Simulation summary

r2SCAN+rVV10 gives InSe(0001) [P6₃/mmc] with a monoclinic SrSiO₃(111̄) overlayer a work of separation of 0.260 J/m², a shortest distance across of 2.22 Å and an interface dipole of -0.241 eV.
r2SCAN+rVV10 with HSE06 band edges predicts that fcc Pd(100)/orthorhombic Bi₂TeO₆(010) (remark: this method failed a lab check: a barrier's change between two metals on one substrate) has an electron barrier of 0.554 eV and a hole barrier of 2.41 eV.
r2SCAN+rVV10 predicts that TaFeSi (Pnma) has a work of adhesion to MgO(001) by r2SCAN+rVV10 of 1.04 J/m², an energy of the interface with MgO(001) by r2SCAN+rVV10 of 3.22 J/m² and a wetting ratio with MgO(001) by r2SCAN+rVV10 of 0.17.
r2SCAN+rVV10 gives the brookite-structured TiO₂(001)/Au(111) interface (remark: this method failed a lab check: a work of adhesion's change between two substrates) a work of separation of 0.690 J/m², a work of adhesion (at most twice the metal's surface energy) of 0.689 J/m² and a contact angle of 116 degrees. Measurements on Au on TiO2 find a work of adhesion of 0.71 J/m² ((110) face, solid metal particles, ultrahigh vacuum, HRSEM particle shape).